Computed values

bilayer of MoSiGeN4 (N-Ge-N-Mo-N-Si-N from the bottom) on MoSiGeN4 (N-Si-N-Mo-N-Ge-N from the bottom) midway between AbBcBbA BaAcAaB and AbBcBbA CbBaBbC stacking, bottom-up stacking notation, uppercase anions / HSE06-D3(BJ) on r2SCAN+rVV10 geometries (remark: not checked against measurements; sensitive to the layer spacing, which this method didn't relax) / energy relative to AbBcBbA BaAcAaB stacking 44.29 meV per unit cell